Calculated properties

With GGA-PBEsol, we obtain for adsorbed atomic O on the (0001) surface of Ru (P63/mmc) (unreconstructed, with the B step (close-packed, with a triangular microfacet), on the vicinal (01-19) surface with terraces 10.5 Å wide on average, between A and B steps in turn, one O per 8.1 Å of step, with O at the step, bonded to 1 Ru of the step's edge) a height h above the ideal (unrelaxed) step edge of 1.50 angstrom, a signed horizontal distance from the ideal, unrelaxed step edge (downhill positive) of 0.85 angstrom and a shortest oxygen-ruthenium distance of 1.70 angstrom.